Task: estimate the r2SCAN result for vacancy-mediated Au diffusion in rhodium monosilicide (Pnma, orthorhombic) (on Si's site, paired with a vacancy of Si, axes b < a < c) (remark: this method missed its lab check).
Answer: activation energy of diffusion at a fixed vacancy concentration 0.25 eV

Q: What does r2SCAN give for a Ga atom (with a share of the trapped electrons; neighbours O at 1.85, 1.86 and 2.00 Å; nearest metal In at 2.79 Å; 1.47 Å from the defect) at an O vacancy (charge 0; the missing O was bonded to 2 In and 1 Ga; nearest metals Ga at 1.5 Å, In at 1.8 Å, In at 2.3 Å, Ga at 3.4 Å and Ga at 3.4 Å) in amorphous In-Ga oxide (In:Ga = 1:2) (remark: such values missed their lab check; a learned potential made the glass)?
A: The quadrupole coupling C_Q of ⁷¹Ga is 19.5 MHz and the field-gradient asymmetry η is 0.52.

Q: What does PBEsol (partly with r2SCAN force constants) + T-matrix and Boltzmann transport give for F on Se's site in zinc-blende ZnSe (F-43m) (charge +1, F relaxed off the site, no free-carrier scattering, 1e20 defects/cm³) (remark: the same calculation in r2SCAN missed its lab check on dopants that give free carriers; the defect's scattering is probably a little low; rough, as a distortion around the defect is nearly unstable)?
A: The mean phonon-defect scattering rate (0.5 THz) is 0.71 ns⁻¹, the mean phonon-defect scattering rate (1 THz) is 38 ns⁻¹, the mean phonon-defect scattering rate (1.5 THz) is 74 ns⁻¹, the mean phonon-defect scattering rate (2 THz) is 60 ns⁻¹ and the mean phonon-defect scattering rate (3 THz) is 65 ns⁻¹.

Task: estimate the HSE06 result for the Fe-Sn pair (FeGa–SnGa) in wurtzite gallium(III) nitride (charge +1, spin 5/2, about Cs symmetry, nucleus: Ga with 4 N at 1.95 Å, 3.18 Å from the atom with the most spin) (remark: the isotropic part lacks core polarization).
Answer: isotropic ⁶⁹Ga hyperfine coupling a 4.76 MHz and axial ⁶⁹Ga hyperfine coupling b (A∥ = a + 2b) 1.15 MHz

Task: estimate the LAK result for Ti_Ta in the TiN(001)/a-Ta$_{2}$O$_{5}$/TiN(001) stack with 5.2 excess O per nm² (2.6 Å from the electrode's outer plane at interface 1, at a site bonded to 1 N + 6 O, 8.6×10¹³ per cm²) (remark: one site in one model; only its sign was checked against measurements).
Answer: shift of the electron barrier (positive if the effective work function rises) 0.17 eV

Task: estimate the r2SCAN+rVV10 result for a surface Zr atom (bonded to 6 O, and to O of the adsorbate; 1.4 Å below the adsorbate-free surface's top heavy atom; one of 2 alike) beside reacted CF3COOH (split into C2F3O2 (on Zr) and H (on O)) on clean monoclinic ZrO$_{2}$($\bar{1}$11) surface (coverage 0.75 per nm²) (remark: other products may be lower).
Answer: shortest bond length Zr-O 2.06 Å, longest bond length Zr-O 2.21 Å and bond length Zr-O (to the adsorbate) 2.22 Å

Task: estimate the r2SCAN result for N on O's site next to Ti on Mg's site in MgO (Fm-3m) (in its lowest form at each charge) (remark: the supercell may bias an open shell's anisotropy; not checked against measurements).
Answer: lowest principal value of the elastic dipole (positive if it expands the crystal) (charge -1, Fermi level at the valence band top) 7.4 eV, middle principal value of the elastic dipole (positive if it expands the crystal) (charge -1, Fermi level at the valence band top) 7.8 eV and highest principal value of the elastic dipole (positive if it expands the crystal) (charge -1, Fermi level at the valence band top) 9.7 eV

Task: estimate the r2SCAN on HSE06 geometries result for a Ni atom occupying a Si lattice site (NiSi) in disilicon dinitride oxide (Cmc2$_{1}$, orthorhombic) (charge +1, spin 5/2, about C1 symmetry, nucleus: N with 2 Si at 1.75 Å and 1 Ni at 1.89 Å, 1.89 Å from the atom with the most spin, mean of 2 alike) (remark: in a test radical the isotropic part was over 25% off the all-electron value).
Answer: isotropic ¹⁴N hyperfine coupling a 15.7 MHz and axial ¹⁴N hyperfine coupling b (A∥ = a + 2b) 4.85 MHz